Computed values

Compound & Space group & System & Theory & Remark & Surface formation energy [J/m²] \\
\hline
(11-20)-oriented AgBa$_{2}$LiP$_{2}$ surface & P-6m2, No. 187 & film 4.4 angstroms in thickness & rev-vdW-DF2 & doubtful: it includes the strain energy of another functional's geometry & 0.71 \\
(010)-oriented Fe$_{2}$Hf$_{3}$Si$_{4}$ surface & C2/m, No. 12 & film 5.8 angstroms in thickness & r²SCAN & doubtful: the reference from which the result counts may be unsound & 1.99 \\
(10-10)-oriented Cu$_{2}$GaRuSc$_{4}$ surface & R-3m, No. 166 & film 5.3 angstroms in thickness & r²SCAN & - & 1.67 \\
(010)-oriented ordered InAs$_{0.4}$Sb$_{0.6}$ surface & Cm, No. 8 & film 6.7 angstroms in thickness & LDA & doubtful: it includes the strain energy of another functional's geometry & 0.57 \\
(10-10)-oriented NiAs-type aluminium phosphide surface & - & film 12.4 angstroms in thickness & r2SCAN+rVV10 & doubtful: it includes the strain energy of another functional's geometry & 1.37 \\
fcc Ir & Fm-3m & (311) surface, 6.9 Å film & MEAM (force field) & - & 3.10 \\
(110)-oriented Cr$_{2}$FeSe$_{4}$ surface & C2/m, No. 12 & film 10.2 angstroms in thickness & PBEsol & - & 0.82 \\
(11-20)-oriented Al$_{3}$Cu surface & R-3m, No. 166 & film 5.6 angstroms in thickness & optB86b-vdW & doubtful: it includes the strain energy of another functional's geometry & 1.17 \\
Au4CuGa2 & Pbam & (110) surface, 10.9 Å film & HSEsol & doubtful: it includes the strain energy of another functional's geometry & 1.00 \\
calcium ferrate(IV) & Pnma, No. 62 & (100) surface plane, film 10.5 angstroms in thickness & mBEEF & doubtful: it includes the strain energy of another functional's geometry & 0.79 \\
(010)-oriented barium azide surface & P2$_{1}$/m, No. 11 & film 4.3 angstroms in thickness & r²SCAN & - & 0.26 \\
(110)-oriented CrNbRuTa surface & P4mm, No. 99 & film 10.9 angstroms in thickness & MS-PBEl & doubtful: it includes the strain energy of another functional's geometry & 2.95 \\